Simulation summary

[PBEsol] CoO3V in Cmcm (remark: doubtful): cell volume per atom = 13 A^3/atom
[MS1] C2Ga2Ti3V in P3m1: cell volume per atom = 13 A^3/atom
[PBEsol] AuCu5Sn2 in I4/mmm: formation energy from the elements = 0.0 eV atom⁻¹
[PBEsol] Co2PtPdSi2 in P4mm: electronic density of states near the Fermi level (within about 0.2 eV) = 0.761 states/eV per atom, G_Hill = 72.28 GPa, polycrystalline Young's modulus (Hill) = 196.2 GPa, elastic stiffness c11 = 291.7 GPa, elastic stiffness c12 = 179.7 GPa, elastic stiffness c13 = 192.8 GPa
[TM] CdCuOS in P4/nmm, -0.75% isotropic strain within the (100) plane: electronic density of states near the Fermi level (within about 0.2 eV) = 0.253 states/eV per atom
[rev-vdW-DF2] O6Os2Sr in P-31m (remark: without LO-TO splitting): top zone-centre optical mode = 649 1/cm
[r²SCAN+D3(BJ)] ITeY in Pmmn (remark: without LO-TO splitting): top zone-centre optical mode = 185 1/cm
[RPA@r²SCAN] O3SiZn in Amm2: formation energy from the elements = -2.4 eV atom⁻¹; vs experiment: O3SiZn (phase not stated): formation enthalpy -1260 kJ/mol (298 K)
[BEEF-vdW] MoNb2Zn in P4/mmm, [110] axis strained uniaxially by -0.75%: lowest zone-centre optic mode frequency (negative when imaginary) = 133.5 1/cm
[MACE-MPA-0 (machine-learned potential)] MgPb2Se5Sn2 in Imm2 (remark: without LO-TO splitting): top zone-centre optical mode = 206 1/cm
[MACE-MPA-0 (machine-learned potential)] As3Ga5P2 in I-4m2, at the lattice parameters of In5P2As3 (remark: without LO-TO splitting): top zone-centre optical mode = 262 1/cm
[HSE12s] CaRh3Sc2 in P4/mmm: elastic stiffness c33 = 194.9 GPa, elastic stiffness c44 = 45.48 GPa, isotropic Poisson ratio (VRH) = 0.291, polycrystalline longitudinal sound velocity = 5.196 km s⁻¹, speed of sound (shear waves, polycrystal) = 2.820 km s⁻¹, Debye temperature derived from elastic moduli = 360.8 K
[r²SCAN] Sc2Te3 in C2/c: distance from tellurium to the closest atom in its first coordination shell = 2.896 Å, largest Te–ligand distance in the first coordination shell = 2.957 Å
[mBEEF] Al4Ga3SiSr2 in P-4m2: electronic density of states near the Fermi level (within about 0.2 eV) = 0.206 states/eV per atom
[DD-r²SCANH] Ba2H2Se in P-3m1, under an applied pressure of 2 GPa: calculated direct gap Eg,dir = 3.994 eV
[HSE06] AgSnY2 in Amm2: calculated Eg = 0.0 eV
[B3PW91] Na2ScInCl6 in R3, on the lattice of Na2ScInBr6: calculated Eg = 4.8 eV
[rVV10] BiSSb3Te5 in Pm, [001] axis strained uniaxially by +1.2%: cell volume per atom = 33 A^3/atom
[PBEsol] Ag2Cu2Se4Ti in I-42m, at the lattice parameters of Ag2Cu2TiS4: calculated Eg = 1.3 eV
[N12] AlCuHg2Se4 in I-42m: lowest zone-centre optic mode frequency (negative when imaginary) = 34.86 1/cm
[SevenNet-l3i5+D3(BJ) (machine-learned potential)] LaO6RuSr2 in P-1 (remark: not the ground state): cell volume per atom = 15 A^3/atom
[LDA] Bi3In4S4Sb in P1 (remark: doubtful: it includes the strain energy of another functional's geometry): formation energy referenced to the C2/m phases of InSbS and InBiS = -0.026 meV/atom
[N12] H3RbSi in P21/m: average electron effective mass = 0.70 mₑ
[BEEF-vdW] AlB2-type ScZn2 (remark: without LO-TO splitting): top zone-centre optical mode = 205 1/cm
[HSE12s] As2Ga5N2Sb in R3m, -1% isotropic strain within the (0001) plane: calculated Eg = 0.0 eV
[mTASK] CaLiP in P-6m2, at the lattice parameters of LiSrP: calculated Eg = 1.9 eV
[PET-OMat-S+D3(BJ) (machine-learned potential)] Pt3HgO6 in Cmmm (remark: without LO-TO splitting): top zone-centre optical mode = 659 1/cm
[MS2] Sb2Se3 in R-3c: calculated Eg = 0.4 eV; vs experiment: Sb2Se3 (orthorhombic, Pnma): band gap 1.2 eV
[LDA] Br2ClIn in Cm: cell volume per atom = 28 A^3/atom
[HISS] SrAu2AgZn2 in C2/m: cell volume per atom = 21 A^3/atom
[PBEsol] L12 Au3Ni: lowest zone-centre optic mode frequency (negative when imaginary) = 91.27 1/cm
[r²SCAN] AgAlIrMg in F-43m: resistivity ρ at 300 K = 6 μΩ·cm